First-principles data

crystal, space group, system, method, remark, result
gold–mercury neutral-atom pair in isolation, -, "lowest-lying state found, central collision (b = 0), energy in the centre-of-mass frame", scalar-relativistic r2SCAN, not checked against measurements, distance of closest approach (at 1000 eV) 0.798 Å; distance of closest approach (at 3000 eV) 0.600 Å
N absorbed interstitially just under the Si-terminated NiSi2(111) surface, -, "2.0 N atoms/nm², lowest-energy site within 2.58 Å below the surface", BEEF-vdW on rescaled rev-vdW-DF2 geometries, "the same calculation in rev-vdW-DF2 missed its lab check on pure metals; a whole plane shifted sideways, so it may depend on the slab's size", "absorption energy (N taken from gaseous NH3 minus 3/2 H2, negative if exothermic) 1.97 eV; energy relative to N on the surface 0.49 eV"
diamond cubic Si, Fd-3m, "C on Si's site next to interstitial H, net spin 1 μB at charge 0 and 0 μB at charge -1", HISS, "from an extrapolated curve; such barriers missed their lab check, and real ones can be far lower", classical capture barrier from the configuration-coordinate curves (hole capture at charge -1) 1.99 eV
HF adsorbed on Ir(211) with an N precoverage of 3.7 nm⁻², -, in-plane cell area 1.09 nm², rev-vdW-DF2, this method missed its lab check on clean surfaces, adsorption energy (negative if bound) -0.31 eV; change in adsorption energy from the clean surface (positive if weaker) -0.03 eV
low-density amorphous InGaZnO4 (5.53 g/cm³), -, "O atom (bonded to 2 Ga at 1.76 to 1.79 Å), non-defective cell, melt-quench realization 5", HSE06 on r2SCAN geometries, such values missed their lab check; a learned potential made the glass, quadrupole coupling C_Q of ¹⁷O -6.90 MHz
the reaction MoH((CH3)3CN)2Cl* → Mo((CH3)3CN)2Cl* + H* on Mo(110), -, -, harmonic transition-state theory on RPBE//rev-vdW-DF2, a ligand is bound by another atom than usual, log10 of the forward rate constant in s⁻¹ (200 °C) 8.6; log10 of the forward rate constant in s⁻¹ (300 °C) 9.4; log10 of the forward rate constant in s⁻¹ (400 °C) 10.0
"alpha-cristobalite SiO2 (101) surface, single silanol coverage 4.9 /nm²", -, "reaction O-Sn(NMe2)3* + H → O-Sn(NMe2)2* + HNMe2 (ligand's removal by a hydrogen atom; following O-H* + Sn(NMe2)4 → O-Sn(NMe2)3* + HNMe2; the grafted Sn is bonded to one O of the surface), A = 1.63 nm² per surface cell", transition-state theory on rev-vdW-DF2//r2SCAN+rVV10, not checked against measurements; a barrierless path may exist; a lower path may exist; the surface has already gained unpaired spins, "log10 of the rate constant of crossing the barrier in s⁻¹ (from the adsorbed state, 100 °C) 4.2; log10 of the rate constant of crossing the barrier in s⁻¹ (from the adsorbed state, 200 °C) 6.1; log10 of the rate constant of crossing the barrier in s⁻¹ (from the adsorbed state, 300 °C) 7.3; log10 of the rate constant of crossing the barrier in s⁻¹ (from the adsorbed state, 400 °C) 8.2"
La-doped HfO2/SiO2 bilayer on the Si(001) substrate, -, O atom (bonded to 2 Si at 1.61 to 1.69 Å with an angle of 134°; 3.5 Å from the defect's centre; 0.9 Å into the amorphous SiO2 from the Si/SiO2 interface at the channel's lower face) at a Si dangling bond (backed by three Si) (charge -1; 0.4 Å into the Si from the Si/SiO2 interface at the channel's lower face) in a stack, HSE06, one small model of the interface, intrinsic-atomic-orbital (IAO) charge of O (ground state) -0.91 e
free-standing (001) slab of polar orthorhombic (Pca21) Hf0.5Zr0.5O2 with 6 cation layers, -, "P_s along c, interleaved Hf and Zr atomic layers, H⁺(ads) on the negative surface and OH⁻(ads) on the positive, 1 each per 26 Å² cell", r2SCAN+rVV10, not checked against measurements; sensitive to the arrangement of H, vacuum level at the polarization's positive face minus that at its negative face 0.12 eV
interstitial H at the coincidence interface of tetragonal MoSi2(110) with two sheets of graphene, -, "most stable interstitial site, one solute atom per 0.71 nm², matched at 4:13 surface cells, rotated by 13.9°, graphene strained by 2.1% and 1.8%", r2SCAN+rVV10, "not checked against measurements; an idealized interface, with no sites tried inside the graphene", segregation energy from an interstitial site in bulk MoSi2 (negative if bound) -1.28 eV
gas-phase dissociation tBuCHO → (CH3)3CCO + H, -, "parent molecule: 2,2-dimethylpropanal", ωB97M-V//ωB97X-D3(BJ), not checked against measurements, bond dissociation energy at 0 K 3.76 eV
amorphous indium gallium zinc oxide with an atomic ratio of In:Ga:Zn = 1:1:4, -, "Ga atom (bonded to 4 O at 1.82 to 1.88 Å) (the higher in coupling of 2 such), non-defective cell, melt-quench realization 4", r2SCAN, such values missed their lab check; a learned potential made the glass, quadrupole coupling C_Q of ⁷¹Ga 13.3 MHz; field-gradient asymmetry η 0.58
reaction Ti(N(CH3)2)2* → Ti(CH3NCH2)(N(CH3)2)* + H* on N/Ti-terminated TiN(100), -, -, r2SCAN+rVV10//rev-vdW-DF2, this method puts whole depositions too far uphill, reaction energy (each species adsorbed separately) 0.44 eV
amorphous ternary oxide containing indium and zinc in a mole ratio of 2 to 1, -, "O atom (bonded to 3 In and 1 Zn; 3.33 Å from the defect) at an O vacancy holding one H (charge -1; as H on metal; the missing O was bonded to 3 In and 1 Zn; nearest metals Zn at 1.8 Å, In at 1.8 Å, In at 2.2 Å, Zn at 2.9 Å and In at 3.2 Å)", LAK on r2SCAN geometries, "such values missed their lab check; a learned potential made the glass; it may ionize in a larger cell; metals trap two of the electrons, and in HSE06 such forms are almost never as stable as charge +1", quadrupole coupling C_Q of ¹⁷O 2.24 MHz
gaseous AsF2, -, -, PBE0-D3(BJ), -, As-F distance (centre to ligand) 1.729 Å; intrinsic atomic orbital charge on the central As 1.02 e; Bader charge on the central As 1.37 e
product complex of the vapor-phase ligand redistribution BCl3 + Al(C2H5)3 → BCl2CH2CH3 + Al(C2H5)2Cl, -, calculated as a singlet, PBE0-D3(BJ)//ωB97X-D3(BJ), not checked against measurements, enthalpy at 298 K relative to the separated reactants -179.2 kJ/mol